CaLa3Te4 (Cmmm, No. 65)
functional: vdW-DF3-opt1
density of states within about 0.4 eV of the Fermi level: 0.589 states/eV per atom